First-principles data

KCl3 (potassium trichloride) (No. 2) by PBEsol -> atomic volume 32.0 A^3/atom
Ti4TaV3C4 (No. 160), point defect Mg_{Ti} (site 2 of 2), 1 of 8 replaced by HSEsol -> near-Fermi-level density of states (DOS, window half-width ≈ 0.4 eV) 0.485 states/eV per atom
ScCo6Ge4Si2 (No. 191), (10-11) face, slab thickness = 3.7 Å by r2SCAN -> theoretical bandgap energy 0.00 eV
ScZrZn3 (Cmcm) by HSE06 (remark: doubtful: it includes the strain energy of another functional's geometry) -> ΔE_f -0.30 eV/atom
TaFeB4 (No. 191), (11-20) face, slab thickness = 6.2 Å by r²SCAN+rVV10 -> magnetic moment per atom 0.35 μ_B/atom
BaSrCdAs2 (No. 36), (100) face, slab thickness = 9.0 Å by PBEsol -> electron affinity 3.08 eV
Ta4Nb5 (I4/mmm), (100) surface, 19.7 Å film by SOGGA -> theoretical bandgap energy 0.00 eV
RbKPb2I6 (No. 146), point defect Te_{I} (site 1 of 2), 1 of 18 replaced by PBEsol (remark: doubtful: the moment doesn't fit the electron count, so bands are partly filled on this k-mesh) -> net magnetic moment of the simulation cell (spin only) 0.778 μB, largest atomic spin magnetic moment 0.386 μB
K2NiF4-type dicalcium silicate, (001) face, slab thickness = 17.4 Å by HISS -> valence band maximum below the vacuum level 5.36 eV
Fe3Al (triiron aluminide) (No. 225), point defect Cr_{Fe} (next to 8 Fe), 1 of 24 replaced by MACE-MPA-0 (machine-learned potential) -> substitutional energy 0.14 eV
Sr2Au3Ga6 (No. 189), (10-10) face, slab thickness = 13.6 Å by AM05 (remark: doubtful: it includes the strain energy of another functional's geometry) -> γ_surf 0.89 J m⁻²
PdNi6 (No. 166), point defect Co_{Ni} (site 2 of 3), Co doping level: 4.17% by r2SCAN -> near-Fermi-level density of states (DOS, window half-width ≈ 0.4 eV) 1.135 states/eV per atom, spin polarization near E_F -74.28 %, net magnetic moment of the simulation cell (spin only) 19.71 μB, largest atomic spin magnetic moment 1.960 μB
Ti2Ta4Nb (No. 2), (010) face, slab thickness = 18.3 Å by r²SCAN+D3(BJ)-ATM -> near-Fermi-level density of states (DOS, window half-width ≈ 0.2 eV) 1.328 states/eV per atom
anti-B-sesquioxide-type magnesium nitride (No. 12), point defect v_{Mg}^{0} (site 4 of 5), 45 atoms per supercell by HSE06 -> theoretical largest energy gap near the Fermi level 1.678 eV, theoretical E_LUMO − E_HOMO 0.000 eV, net magnetic moment of the simulation cell (spin only) 2 μB, largest atomic spin magnetic moment 0.430 μB [experiment: undoped Mg3N2 (anti-bixbyite, Ia-3): band gap 2.8 eV]
PbGe2Br6 (No. 166), point defect v_{Ge}^{0}, 36 atoms per supercell by r²SCAN+rVV10 -> largest atomic spin magnetic moment 0.174 μB
Ba2SrLu4O9 (No. 155) by BEEF-vdW -> theoretical bandgap energy 3.44 eV
YTiVIr2 (F222) by r2SCAN -> θ_D from elastic constants 284.8 K
La2Rh2Au (No. 65), (110) face, slab thickness = 11.4 Å by HSE06 -> work function φ 2.57 eV
KScIn2Br6 (No. 146), point defect Cd_{In} (site 2 of 2), 1 of 6 replaced by r2SCAN -> substitutional energy 0.99 eV
AsP5 (No. 8), freestanding sheet, 3-layer by rev-vdW-DF2 -> cleavage energy E_cl 0.49 J m⁻²
LaAu2In2 (No. 139), (100) face, slab thickness = 6.5 Å by SOGGA -> work function φ 3.83 eV
Al2Si2P3Br3 (No. 157), freestanding sheet, 2-layer by r²SCAN+D3(BJ) -> theoretical bandgap energy 2.59 eV
Ba2GeTe5 (No. 8) by BEEF-vdW -> near-Fermi-level density of states (DOS, window half-width ≈ 0.4 eV) 0.150 states/eV per atom
Cu2ZnSiSe4 (copper zinc silicon selenide) (No. 31), point defect Sb_{Zn}, 1 of 4 replaced by PET-OMat-S+D3(BJ) (machine-learned potential) -> substitutional energy 2.26 eV
Rb2CoF4 (No. 139), (001) face, slab thickness = 20.5 Å by MS0 (remark: doubtful) -> work function φ 2.34 eV
ZrTi3Nb3, (001) film, about 15 Å thick (on the ordered crystal's own axes), with Ta for the outermost Zr by r2SCAN -> work function φ 3.67 eV
SnSi5C2Ge4 (No. 156) by BLYP -> near-Fermi-level density of states (DOS, window half-width ≈ 0.4 eV) 0.074 states/eV per atom
Sc2Sb2Se3Te3, Pb substituting for Sb (3-fold site) in a sheet, 25% Pb by PBEsol (remark: doubtful) -> work function φ 4.97 eV
Au2GaSn2 (Cmc21), (010) surface, 6.5 Å film by PET-OMat-S (machine-learned potential) -> γ_surf 0.46 J m⁻²
Tl4ZrSe4 (No. 12), freestanding sheet, 1-layer-thick film by vdW-DF -> theoretical E_g (direct) 1.393 eV
Ag2BiSbSe4 (Imma), (110) surface, 5.7 Å film by PET-MAD-S 1.6 (machine-learned potential) -> γ_surf 0.17 J m⁻²
V4GeSiN2 (P-6m2), (11-20) surface, 7.3 Å film by HSE06 -> theoretical bandgap energy 0.00 eV